First-principles data

With r2SCAN, we obtain for YZrN2 (P4/mmm, #123) a bulk modulus of 214 GPa.

Calculations on Li3GaN2 (Ia-3) with HSE06 yield a calculated band gap of 3.76 eV. In the lab, it shows an optical gap of 4.15 eV (optical absorbance).

Calculations on InSnSb (R3m, #160) with r²SCAN+rVV10 yield a states at the Fermi level of 0.40 per eV per atom.

Calculations on Mg3AuAl3Si2 (P-62m, #189) with r2SCAN yield an elastic constant (C11) of 166 GPa, an elastic constant (C12) of 52.7 GPa, an elastic constant (C13) of 47.0 GPa, an elastic constant (C33) of 172 GPa and an elastic constant (C44) of 42.9 GPa.

Calculations on RbAg2AsSe4 (I222, #23) with r²SCAN+rVV10 yield an energy of formation of -0.40 eV per atom.

Calculations on Pd2ZnAl (P4/mmm, #123) with r2SCAN yield a states at the Fermi level of 0.34 per eV per atom.

With r2SCAN, we obtain for NiRhCu2 (P4mm, #99) a unscreened plasma energy of free electrons of 5.68 eV, a least unscreened plasma energy over polarisations of 5.37 eV, a plasmonic quality −ε1/ε2 at 633 nm of 0.73, a sunlight absorbed by an opaque piece of 27 %, a daylight through a 10 nm film of 20 % and a width of hyperbolic range of 0.00 eV.

Calculations on CaBiCuSe3 (P21/m, #11) with r²SCAN+rVV10 yield a band centre from the valence band top (filled shells, Se 4p) of -3.15 eV.

Calculations on K3Y(AsO4)2 (P-3m1) with r2SCAN yield a mean Bader charge (K) of 0.87 e, a mean Bader charge (Y) of 2.31 e, a mean Bader charge (As) of 2.82 e and a mean Bader charge (O) of -1.32 e.

Calculations on La8MgAl7O24 (Pm-3m, #221) with r2SCAN yield an electrons per atom (filled shells, La 5d) of 1.1, a band centre from the Fermi level (filled shells, La 5d) of -2.52 eV, an electrons per atom (filled shells, La 4f) of 0.2, a band centre from the Fermi level (filled shells, La 4f) of -1.53 eV, an electrons per atom (filled shells, Al 3p) of 0.6 and a band centre from the Fermi level (filled shells, Al 3p) of -3.81 eV.

Calculations on CaMo6Te6 (P-6, #174) with r²SCAN+rVV10 yield a mean Bader basin volume (Ca) of 15.1 Å³, a mean Bader basin volume (Mo) of 15.3 Å³ and a mean Bader basin volume (Te) of 36.7 Å³.

With r2SCAN, we obtain for CaMg4Zn2 (Cmmm, #65) an electrons per atom (filled shells, Zn 3d) of 10 and a band centre from the Fermi level (filled shells, Zn 3d) of -7.43 eV.

Calculations on strontium metasilicate (SrSiO3) (R-3c, #167) with r2SCAN yield a nearest neighbours (Si–O) of 1.60 Å and a nearest neighbours (Sr–O) of 2.46 Å.

Calculations on KEuMnO3 (Cmcm, #63) with r²SCAN+U yield an electron density of states mass of 12 m_e, an effective density of conduction states at 300 K of 1.1e+21 per cm³, a distance to the next conduction band of its spin of 0.00 eV, a hole mass of 7.1 m_e, a hole density of states mass of 8.8 m_e and an effective density of valence states at 300 K of 6.6e+20 per cm³.

Calculations on SrEuAmNbO6 (P-1) with r2SCAN yield a nearest neighbours (Nb–O) of 2.00 Å, a nearest neighbours (Am–O) of 2.31 Å, a nearest neighbours (Eu–O) of 2.42 Å and a nearest neighbours (Sr–O) of 2.48 Å.

With r2SCAN, we obtain for Y2CuIn3 (Cm, #8) a states at the Fermi level of 0.48 per eV per atom.